First-principles data

Task: estimate the HSE result for La<sub>6</sub>Te<sub>4</sub>SO (No. 12).
Answer: cell volume per atom 29.0 Å³/atom

Task: estimate the HSEsol result for InCu<sub>4</sub>Sn (No. 216).
Answer: cell volume per atom 14.8 Å³/atom

Task: estimate the LC-ωPBE result for Li<sub>2</sub>GeSSe<sub>2</sub> (No. 44).
Answer: cell volume per atom 21.5 Å³/atom

Q: What does PET-MAD-S 1.6 (machine-learned potential) give for Ba4Se3Te (I4/mmm)?
A: The cell volume per atom is 38.3 Å³/atom.

Task: estimate the GGA-PBEsol result for Al3BP4 (P-4m2).
Answer: cell volume per atom 18.0 Å³/atom

Q: What does r²SCAN give for RePt<sub>2</sub> (No. 63)?
A: The cell volume per atom is 14.9 Å³/atom.

Task: estimate the r²SCAN+rVV10 result for Y<sub>3</sub>Ru<sub>2</sub>Au (No. 123) (+1.5% uniaxial strain parallel to [100]).
Answer: cell volume per atom 20.5 Å³/atom

Task: estimate the GGA-PBEsol result for CdSiPBi (No. 24) (-1.2% uniaxial strain parallel to [010]).
Answer: cell volume per atom 26.1 Å³/atom